Simulation summary

At the r2SCAN ΔSCF on r2SCAN+rVV10 geometries level, a surface Ru atom (bonded to H and 9 Ru, and to O of the adsorbate; level with the adsorbate-free surface's top heavy atom) beside reacted O3 (split into H2O2 (with H2 from the slab, on Ru) and O (on Ru)) on Ru(0001)-(1×1)-H with H in all fcc hollows (θ = 0.99 nm⁻²) (remark: other products may be lower) shows a Ru 3d5/2 binding energy (referenced to the Fermi level, calibrated to one measured line) of 280.02 eV, a Ru 3d5/2 CLS relative to the substrate component of 0.02 eV, an initial-state term of ΔEB(Ru 3d5/2) relative to the substrate line of 0.07 eV and a core-hole screening contribution to the Ru 3d5/2 BE shift relative to the substrate signal of -0.05 eV.
At the LAK ΔSCF on r2SCAN geometries level, a Zn atom (with a share of the trapped electrons; neighbours O at 2.00, 2.01, 2.14 and 2.15 Å; nearest metal In at 2.72 Å; 5.16 Å from the defect) at an O vacancy holding one H (charge -1; as H on metal; the missing O was bonded to 2 In and 2 Ga; nearest metals Ga at 2.1 Å, In at 2.4 Å, Ga at 2.4 Å, In at 2.8 Å and In at 3.2 Å) in amorphous InGaZnO4 generated with a cooling rate of 270 K/ps (remark: not checked against measurements; a learned potential made the glass; it may ionize in a larger cell; metals trap two of the electrons, and in HSE06 such forms are almost never as stable as charge +1; includes a lasting rearrangement of the glass; without the cell's charged background, about 0.2 eV higher per unit of positive charge) shows an EB(Zn 2p) − ⟨EB(Zn 2p, defect-free film)⟩ of -0.38 eV.
According to ωB97M-V//ωB97X-D3(BJ), the dissociation of MnO2F⁻ into MnO2 and F⁻ in the gas phase (remark: not checked against measurements; unsure, as CCSD(T) disagrees; the double hybrid and the other functionals disagree; a ground state's spin is unsure) has a dissociation energy at 0 K of 4.40 eV.
According to B2GP-PLYP-D3(BJ)//ωB97X-D3(BJ), the gas-phase dissociative electron attachment e⁻ + AlMe2Ph → AlMe2 + Ph⁻ (remark: not checked against measurements) has an Eth (thermochemical, 0 K) of 3.00 eV.
At the HSE level, TiN(001)/m-HfO2(010)/TiN(001) stack with 7.5 excess O nm⁻² and an interstitial H (defect in the m-HfO2 layer, 6.6 Å away from the electrode's terminating plane at interface 1, at a density of 9.4 × 10¹³ cm⁻²) (remark: one site in one model; only one void was searched; not checked against measurements) shows an E_form (EF = electrode Fermi level, μ referenced to molecular H2) of 0.88 eV.
At the r2SCAN+rVV10 with HSE06 band edges + a hydrogenic model with r2SCAN's band mass level, Y substituting for Mo in 3R-molybdenum disulphide (remark: the carriers may be the host's own; less sure for a partly filled d or f shell; this method missed its lab check) shows an acceptor ionization energy (-/0) of 0.08 eV and an E_CBM - E(-/0) of 1.34 eV.
According to transition-state theory on r2SCAN+rVV10, the reaction Mo(C6H6)2 → Mo(C6H6)* + C6H6 at a full inhibitor layer of bis(dimethylamino)dimethylsilane (bound by SiMe2(NMe2)2 + H* → SiC4H12N* + C2H7N; 1.8 per nm²) on amorphous Al2O3 with 7.2 OH per 100 Å² of surface (supercell area 1.11 nm², p_gas = 10 Pa) (remark: not checked against measurements; a structure isn't fully relaxed; from a constrained structure, not a true saddle; one patch of a glass that a learned potential made; the slab has a lower form; with estimated vibrations) has a log10 of the net turnover frequency in s⁻¹ at 150 °C, neglecting competing reactions of -22.0, a log10 of the net turnover frequency in s⁻¹ at 250 °C, neglecting competing reactions of -17.1 and a log10 of the net turnover frequency in s⁻¹ at 350 °C, neglecting competing reactions of -13.8.
According to r²SCAN, the Σ3 (110) twist grain boundary in fcc Al (remark: not checked against measurements; the cut leaves faces that lie above the crystal's plain ones) has a work of separation of 1.75 J/m2.
According to PBEsol + dilute-defect thermodynamics with r2SCAN vibrations, a Zr vacancy defect in zirconium disilicide (ZrSi2) in Cmcm, #63 (remark: the same calculation in r2SCAN missed its lab check on diffusion in compounds) has a log10 of the equilibrium defect site fraction (per lattice site) at 400 °C, on-stoichiometry of -9.5, a log10 of the equilibrium defect concentration per lattice site at 400 °C with 0.2 at.% excess Si of -3.1 and a log10 of the equilibrium defect concentration per lattice site at 400 °C with 0.2 at.% excess Zr of -23.3.
At the r2SCAN+rVV10 on rescaled PBEsol geometries level, the B step (close-packed, with a triangular microfacet) on the (111) surface of Al3Sc (L12 structure, unreconstructed, one layer high, from the vicinal (221) surface with terraces 8.3 Å wide, lowest-energy edge termination in PBEsol at midway chemical potentials, whose least coordinated atom is Sc with 7 neighbours, with 0.33 more Sc atoms per period than the crystal and its terraces would have) (remark: such dipoles came out smaller than the few measured ones) shows an electric dipole moment of one repeat length of step (positive for work function change ΔΦ < 0) of 0.532 D.
At the optB88-vdW//rev-vdW-DF2 level, the reaction Ti(N(CH3)2)* → Ti(CH3NCH2)* + H* on Al-terminated γ-TiAl(110) (remark: the same calculation in rev-vdW-DF2 missed its lab check; the barrier may be too low, as DFT didn't follow the whole path) shows an intrinsic activation energy of the surface step, from the adsorbed reactant of 0.58 eV.
According to r2SCAN + spin-orbit coupling + Boltzmann transport with a constant mean free path, Sc3Cu4Ge4 (scandium copper germanide) in Immm, #71 (r²SCAN geometry, a < b < c setting) (remark: the same calculation in r2SCAN missed its lab check; a component's sign depends on the scattering that is assumed; so anisotropic that a polycrystal's value can lie far from the mean) has an ordinary RH (B ∥ a, B → 0, 295 K) of 7.96 ×10⁻¹⁰ m³/C, an ordinary low-field Hall coefficient RH for B ∥ b at 295 K (negative for electrons) of 5.37 ×10⁻¹⁰ m³/C, a weak-field ordinary Hall constant at 295 K for a c-axis field (positive if hole-like) of 11.7 ×10⁻¹⁰ m³/C and an orientationally averaged weak-field ordinary Hall coefficient at 295 K of 8.33 ×10⁻¹⁰ m³/C.
According to r2SCAN-D4//ωB97X-D3(BJ), the gas-phase reaction Hf(N(CH3)2)3Cp + SiH3NHSiH3 → Hf(N(SiH3)2)(N(CH3)2)3 + CpH (second reactant: a molecular model of an imide bridge; surface modeled: silicon nitride) (remark: not checked against measurements) has a ΔH‡(298 K) relative to separated reactants on the singlet surface of 81.2 kJ mol⁻¹.
According to scalar-relativistic LDA, an isolated pair of neutral Be and Pt atoms (lowest electronic state found, relative to the separate atoms) (remark: not checked against measurements) has an energy relative to the separated atoms at R = 0.45 Å of 680.2 eV, an energy relative to the separated atoms at R = 0.5 Å of 496.0 eV and an energy relative to the separated atoms at R = 0.6 Å of 278.1 eV.
According to r2SCAN+rVV10//rev-vdW-DF2, the reaction SiBrCl3* → SiBrCl2* + Cl* on Si-terminated Mo3Si(110) (remark: the same calculation in rev-vdW-DF2 missed its lab check; an adsorbed state has a lower form, perhaps behind a barrier; DFT didn't follow the whole path) has an intrinsic activation energy of the surface step, from the adsorbed reactant of 0.28 eV.
At the transition-state theory on rev-vdW-DF2//r2SCAN+rVV10 level, the reaction Si2H6(g) → Si2H5* + H* (dissociative adsorption) at two bonded surface atoms (bare Si and bare Si) on otherwise hydrogen-covered silicon (110) surface (lateral cell area of 1.25 nm²) (remark: r2SCAN+rVV10 missed its lab check on barriers) shows a common logarithm of the rate constant in s⁻¹ for the adsorbed reactant to cross the barrier at 800 °C of 10.6 and a common logarithm of the rate constant in s⁻¹ for the adsorbed reactant to cross the barrier at 1000 °C of 10.8.